First-principles data

Calculations on the (10-11) surface of BaMgNiF6 in P-31c (ending in F over Ba, from the bulk band edges) with HSE06 yield an electron affinity (EA) of 0.89 eV.

With r2SCAN+rVV10, we obtain for the (001) surface of SnS2O6F2 in P21/c (ending in O over O, S, F, O, F and Sn, from the bulk band edges) an electron affinity (EA) of 4.19 eV.

With HSE06, we obtain for the (100) face of BaAlF$_5$ in #19 (top layer F, then F, F and F, from the bulk band edges) an electron affinity (EA) of 0.54 eV.

Calculations on the (001) surface of ZnBeSe2 in P-4m2 (ending in half a plane of Zn over Se, from the bulk band edges) with HSE06 yield an electron affinity (EA) of 2.16 eV.

Calculations on the (10$\bar{1}$0) face of 14H-SiC in #156 (top layer Si$_2$C$_2$ (out of Si$_5$C$_5$), then Si$_4$C$_4$ (out of Si$_5$C$_5$) and Si$_4$C$_4$, from the bulk band edges) with HSE06 yield an electron affinity (EA) of 3.55 eV. Experiment gives SiC (phase not stated) an electron affinity of 4 eV.

Calculations on the (01$\bar{1}$2) face of CdGeO$_3$ ilmenite (top layer O, then CdO, from the bulk band edges) with r2SCAN yield an electron affinity (EA) of 4.70 eV.

Calculations on the (001) surface of Ho2Zn(SO4)2(TeO3)2 in P-1 (ending in half a plane of Zn over O, from the bulk band edges) with HSE06 (remark: 4f levels left out) yield an electron affinity (EA) of 1.55 eV.

With HSE06, we obtain for the (01-1) surface of CuWO4 in P-1 (ending in O over Cu, from the bulk band edges) an electron affinity (EA) of 3.87 eV.

Calculations on the (111) surface of Cs4Zn3F10 in Cmce (ending in CsF2 over CsF, from the bulk band edges) with r2SCAN yield an electron affinity (EA) of 0.60 eV.

With r2SCAN+rVV10, we obtain for the (11$\bar{1}$) face of MgAu$_2$F$_8$ in #12 (top layer F, then F, Au (out of AuF), F (out of AuF), F and Mg, from the bulk band edges) an electron affinity (EA) of 6.49 eV.

With r2SCAN, we obtain for the (101) face of Nb$_2$Rh$_2$GaSb in #122 (top layer a half-occupied layer of Rh, then NbSb, Rh and NbGa, from the bulk band edges) an electron affinity (EA) of 3.86 eV.

With HSE06, we obtain for the (100) face of Nd$_2$HgO$_4$ in #12 (top layer O, then O and NdHg, from the bulk band edges) (remark: 4f levels left out) an electron affinity (EA) of 3.10 eV.

With r2SCAN+rVV10, we obtain for the (010) face of orthorhombic SiAs$_2$ (top layer As, then 2 As, from the bulk band edges) an electron affinity (EA) of 3.98 eV.

Calculations on the (010) face of orthorhombic LiTiO(PO$_4$) (top layer a half-occupied layer of Li, then O, from the bulk band edges) with r2SCAN yield an electron affinity (EA) of 3.28 eV.

Calculations on the (100) face of AgTeO$_2$(NO$_3$) in #60 (top layer O, then O and AgTeON, from the bulk band edges) with r2SCAN yield an electron affinity (EA) of 4.27 eV.

Calculations on the (111) face of Ba$_3$SiI$_2$ in #70 (top layer Ba, then I, from the bulk band edges) with HSE06 yield an electron affinity (EA) of 2.00 eV.

With HSE06, we obtain for the (101) face of Ba$_3$GeO$_5$ in #130 (top layer a half-occupied layer of O, then O, O, Ba$_2$O, O, Ba$_2$Ge$_2$, O, Ba$_2$O, O, O, 2 O and O, from the bulk band edges) an electron affinity (EA) of 0.42 eV.

With r2SCAN, we obtain for the (001) face of perovskite YTiO$_3$ (top layer 2 O, then O, from the bulk band edges) an electron affinity (EA) of 2.68 eV.

Calculations on the (100) face of BaMgF$_4$ in #36 (top layer BaMgF$_4$, then BaMgF$_4$, from the bulk band edges) with r2SCAN yield an electron affinity (EA) of -0.50 eV.

With r2SCAN, we obtain for the (100) face of IrSb$_2$ in #14 (top layer Sb, then Ir, from the bulk band edges) an electron affinity (EA) of 4.20 eV.

With HSE06, we obtain for the (11-23) surface of YAB (YAl3(BO3)4) in R32 (ending in O over half a plane of O, Y (out of YO), half a plane of B, half a plane of O, half a plane of O, AlBO (out of Al2BO), O (out of 3 O) and O, from the bulk band edges) an electron affinity (EA) of 1.00 eV.

Calculations on the (001) face of MgCdSe$_2$ in #115 (top layer a half-occupied layer of Cd, then Se, from the bulk band edges) with HSE06 yield an electron affinity (EA) of 3.87 eV.

With r2SCAN, we obtain for the (101) face of ZrS in #109 (top layer a half-occupied layer of S, then Zr, from the bulk band edges) an electron affinity (EA) of 3.57 eV.

Calculations on the (001) surface of Ag3SbF12 in P-1 (ending in F over 2 F, from the bulk band edges) with HSE06 yield an electron affinity (EA) of 8.06 eV.